Calculated properties

Zn₅S₄Se [No. 160]
functional: PBEsol
minimum optical phonon frequency ω_min at the Γ point (imaginary modes negative): 42.33 1/cm

intermetallic AgCuZn₃ [No. 156]
functional: PET-OMAD-S (machine-learned potential)
minimum optical phonon frequency ω_min at the Γ point (imaginary modes negative): 52.22 1/cm

Al₂NP [No. 160]
functional: PBEsol
minimum optical phonon frequency ω_min at the Γ point (imaginary modes negative): 147.6 1/cm

La3Y [P63/mmc]
functional: PET-OMAD-S (machine-learned potential)
remark: doubtful: it relaxed to a cell whose proportions differ from the given one's by over 8%
minimum optical phonon frequency ω_min at the Γ point (imaginary modes negative): -44.77 1/cm

ThCd3 [P63/mmc]
functional: PET-MAD-S 1.6 (machine-learned potential)
minimum optical phonon frequency ω_min at the Γ point (imaginary modes negative): 19.40 1/cm

Ga₅As₄Sb [No. 44]
functional: PET-OMat-S (machine-learned potential)
minimum optical phonon frequency ω_min at the Γ point (imaginary modes negative): 54.01 1/cm

intermetallic Ru₂PtNi [No. 99]
functional: MACE-MPA-0 (machine-learned potential)
minimum optical phonon frequency ω_min at the Γ point (imaginary modes negative): 92.43 1/cm

Ga₃Al₂P₄As [No. 44]
functional: SevenNet-l3i5 (machine-learned potential)
minimum optical phonon frequency ω_min at the Γ point (imaginary modes negative): 78.53 1/cm

intermetallic MnFe₂Co₂ [No. 71]
functional: PET-OMat-S (machine-learned potential)
minimum optical phonon frequency ω_min at the Γ point (imaginary modes negative): 102.1 1/cm

Ta₂WSi₆ (tantalum tungsten silicide) [No. 21]
functional: SevenNet-0 (machine-learned potential)
minimum optical phonon frequency ω_min at the Γ point (imaginary modes negative): 71.69 1/cm

intermetallic Fe₅Ni₂ [No. 12]
functional: PET-OMat-S (machine-learned potential)
minimum optical phonon frequency ω_min at the Γ point (imaginary modes negative): 85.36 1/cm

Zn₅SSe₂Te₂ [No. 160]
functional: SevenNet-0+D3(BJ) (machine-learned potential)
minimum optical phonon frequency ω_min at the Γ point (imaginary modes negative): 30.18 1/cm

2H-PbI2 [P-3m1], sheet, 2 layers
functional: PBE+D3(BJ)
minimum optical phonon frequency ω_min at the Γ point (imaginary modes negative): 10.87 1/cm

WMoSi₄ (tungsten molybdenum silicide) [No. 12]
functional: LDA
minimum optical phonon frequency ω_min at the Γ point (imaginary modes negative): 164.2 1/cm

Hf3C2N [Immm]
functional: PET-OMAD-S (machine-learned potential)
minimum optical phonon frequency ω_min at the Γ point (imaginary modes negative): 137.9 1/cm

In₂Ga₂As₃Sb [No. 160]
functional: PBEsol
minimum optical phonon frequency ω_min at the Γ point (imaginary modes negative): 36.09 1/cm